{"compound": "S substituting for Cu at the coincidence interface of Al-terminated θ-CuAl2(001) with O-terminated α-quartz SiO2(0001)", "system": "lowest-energy site, one solute atom per 1.08 nm², 3:5 surface unit cell match, twist angle 15°, SiO2 strain 3.5% and -0.4%", "method": "r²SCAN", "remark": "an idealized interface, with no sites tried inside the SiO2; the partner has distorted", "nearest Al neighbor distance of the S solute [Å]": 2.25, "nearest O neighbor distance of the S solute [Å]": 2.99, "S solute charge from Bader analysis [e]": -1.65, "S solute Voronoi volume [Å³]": 19.5}
{"compound": "S substituting for Al at the metastable form of the Σ5 (310)[001] symmetric tilt grain boundary in θ-CuAl2", "system": "most stable site, one solute atom per 0.91 nm²", "method": "r²SCAN", "nearest Al neighbor distance of the S solute [Å]": 2.33, "nearest Cu neighbor distance of the S solute [Å]": 3.20, "S solute charge from Bader analysis [e]": -1.77, "S solute Voronoi volume [Å³]": 18.6}